DFT results

trigonal iron chloride FeCl3 (space group No. 149); r²SCAN+U+rVV10; closest Fe–Cl contact distance 2.39 Å
monoclinic rubidium lanthanum bismuth sulfide Rb3LaBi2S6 (space group No. 12); r²SCAN+rVV10; shear modulus μ 24.2 GPa; elastic modulus (E) 61.4 GPa; Poisson's ratio (μ) 0.27; density 4.80 g/cm3; bulk modulus under hydrostatic loading 43.6 GPa; universal anisotropic index 1.0
hexagonal Bi(BF4)3 (space group No. 176); hybrid DFT (HSE06); computed direct band gap 8.16 eV; computed Eg (with SOC) 6.33 eV; computed minimum direct band gap with spin-orbit coupling 6.49 eV
tetragonal zirconium zinc germanide ZrZnGe (space group No. 139); DFT (r2SCAN); average QTAIM charge of Zr 1.42 e; average QTAIM charge of Zn -0.09 e; average QTAIM charge of Ge -1.33 e
NbFe4Al3 (space group P4/mmm); DFT (r2SCAN); density of states at the Fermi energy 0.63 per eV per atom
ZrAgInSn (space group Pmmm); DFT (r2SCAN); ρ × λ (worst axis) 19.1 ×10⁻¹⁶ Ω m²
monoclinic zirconium titanium tin oxide Zr2TiSnO8 (space group No. 3); DFT (r2SCAN); B0 188 GPa
HfFePt2 (space group I4/mmm); DFT (r2SCAN); Hf magnetic moment -0.17 μB; Fe magnetic moment 2.98 μB; Pt magnetic moment 0.13 μB
tetragonal lanthanum manganese nickel phosphide LaMnNiP2 (space group No. 119); DFT (r2SCAN); ρ × λ (worst axis) 24.3 ×10⁻¹⁶ Ω m²; degree of spin polarization of the current 95 %
monoclinic intermetallic Mg3Ag4Al2 (space group No. 12); DFT (r2SCAN); average volume of magnesium atoms by Bader partitioning 6.3 Å3; average volume of silver atoms by Bader partitioning 27.9 Å3; average volume of aluminum atoms by Bader partitioning 15.3 Å3
rhombohedral intermetallic Ba2Pd5Zn12 (space group No. 166); DFT (r2SCAN); formation energy per atom -0.4 eV/atom
monoclinic Mg4Sc3Si8O24 (space group No. 3); DFT (r2SCAN); closest Si–O contact distance 1.58 Å; closest Sc–O contact distance 1.98 Å; closest Mg–O contact distance 2.00 Å
orthorhombic BaZnTe2O7 (space group No. 40); DFT (r2SCAN); electron effective mass me* along the a direction 0.48 mₑ; electron effective mass along the b axis 2.7 mₑ; electron effective mass along [001] 4.6 mₑ
Li4FeNbO6 (space group C2); r²SCAN+U; ΔE_hull 27 meV/atom; density 4.09 g/cm3
rhombohedral rubidium lanthanum cerium telluride Rb4LaCe3Te8 (space group No. 166); r²SCAN+rVV10; size of the spin moment per cerium atom with spin-orbit interaction included 1.03 μB; total spin moment M_spin with spin–orbit coupling (SOC) 0.99 μB per formula unit
tetragonal intermetallic MgPd2Cu (space group No. 139); DFT (r2SCAN); B0 136 GPa